polar dissociation of an isolated H₂SO₄ molecule to HOSO₃⁻ and H⁺ by electron impact, parent molecule: sulfuric acid | ωB97M-V//ωB97X-D3(BJ) (remark: not checked against measurements) | thermochemical reaction threshold ΔE(0 K): 13.37 eV
ZrO₂, polar orthorhombic phase (Pca21), (001) growth plane, 0% biaxial strain | DFT (LDA) (remark: not checked against measurements) | lattice constant a: 5.213 Å | lattice constant b: 5.016 Å | cell parameter c: 5.030 Å
Si(110) covered with hydrogen except at the reacting site, band of the scissor of SiH2 bonded to Cl and Ge (one mode per cell) at the reacting site after the step SiH2Cl2(g) → SiH2Cl* + Cl* (at two bonded surface atoms (bare Ge and bare Ge)), 1.3 nm² surface cell | rev-vdW-DF2 (remark: the product may have lower forms) | vibrational frequency in the harmonic approximation: 891 cm-1
O interstitial in amorphous In₂O₃, peroxo species when q = 0, r(O–In) = 2.13, 2.21 Å and, for the partner atom, r(O′–In) = 2.18, 2.28 Å | hybrid DFT (HSE06) (remark: a learned potential made the glass; not checked against measurements, and a related check on crystals missed; the RPA puts such levels lower in energy; one site in one model) | (0/-2) transition level below the conduction band: 0.31 eV